Crystal	System	Method	Remark	Mean ICOHP of the intact back bonds to F, O before the modification (lifted surface Al bonded to 2 F of the added atoms) [eV]	Mean ICOHP of the intact back bonds to F, O after the modification (lifted surface Al bonded to 2 F of the added atoms) [eV]
rearranged form of fluorinated α-Al2O3(1-102), with terminal F and bridging F, after adsorbing 6.6 HF per nm²	cell area 1.22 nm²	r2SCAN+rVV10	a rebuilt layer, which a real surface needn't reach; from a provisional projection	-5.11	-5.22